Calculated properties

We ran DFT-r2SCAN on W$_{8}$Cr (#139) and found that its shortest W–Cr bond length is 2.69 angstrom and its minimum W–W interatomic distance is 2.71 angstrom.
We ran DFT-r2SCAN on NaBa$_{5}$Pd$_{2}$ (#71) and found that its density of electronic states at ε$_{F}$ is 0.72 per eV per atom.
When CsFeZrSe3 (P21/m) is calculated with r2SCAN+rVV10, the conduction-band effective mass is 1.00 mₑ.
When La$_{2}$TaIr$_{4}$Ge$_{3}$ (#115) is calculated with DFT-r2SCAN, the interband imaginary permittivity ε″ at 3 eV is 17 and the interband imaginary permittivity ε″ at 5 eV is 11.
We ran DFT-r2SCAN on Sc$_{3}$NiPt$_{2}$In$_{3}$ (#189) and found that its shear elastic modulus is 45.0 GPa, its elastic modulus (E) is 120 GPa, its Poisson's ratio σ is 0.33, its mass density is 9.19 g/cm3, its bulk modulus of elasticity is 115 GPa and its universal anisotropy index A^U is 0.74.
When barium triselenide (BaSe$_{3}$) (#63) is calculated with r2SCAN+rVV10, the conduction-band effective mass is 0.24 mₑ.
When PbCu(HF2)F4 (P-1) is calculated with r2SCAN + SOC, the spin-orbit-induced spin splitting in the valence band is 0.00 meV, the coefficient α of the SOC-induced valence-band spin splitting is 0.00 eV Å, the spin-splitting energy ΔE (CB) is 0.00 meV and the conduction band spin splitting parameter α$_{c}$ is 0.00 eV Å.
When Mg$_{3}$Ni$_{3}$MnO$_{8}$ (#166) is calculated with r2SCAN+U, the B/G ratio is 1.60, the longitudinal sound velocity v$_{L}$ is 7.89 km s⁻¹, the shear-wave speed c$_{s}$ is 4.60 km s⁻¹, the average elastic wave velocity v$_{m}$ is 5.11 km s⁻¹, the Debye temperature is 712 K and the amorphous limit of the lattice thermal conductivity is 2.1 W/(m K).
When C6H4B2O4 (Pbca) is calculated with r2SCAN+rVV10 shifted to the HSE06 gap, the a-axis refractive index at 589 nm is 1.75, the refractive index n$_{b}$ at 589 nm is 1.89 and the refractive index along the c axis at 589 nm is 1.77.
When CaPd$_{2}$O$_{4}$ (#88) is calculated with DFT-r2SCAN, the ρ × λ (worst axis) is 32.5 ×10⁻¹⁶ Ω m² and the charge-current spin polarization P$_{j}$ is -15 %.
When Ta$_{2}$NbRh (#123) is calculated with DFT-r2SCAN, the 450 nm reflectance is 56 %, the 550 nm reflectance is 63 %, the 633 nm reflectance is 65 % and the 650 nm reflectance is 66 %.
When C$_{26}$H$_{24}$Cl$_{6}$N$_{2}$O$_{2}$Pt (#2) is calculated with r2SCAN+rVV10, the V$_{zz}$(N) is 2.56 ×10²¹ V/m², the (V$_{xx}$ − V$_{yy}$)/V$_{zz}$ at the N site is 0.22, the N quadrupolar coupling constant C$_{Q}$ (absolute value) is 1.27 MHz, the highest N NQR frequency is 1.02 MHz, the V$_{zz}$(O) is -14.4 ×10²¹ V/m² and the (V$_{xx}$ − V$_{yy}$)/V$_{zz}$ at the O site is 0.77.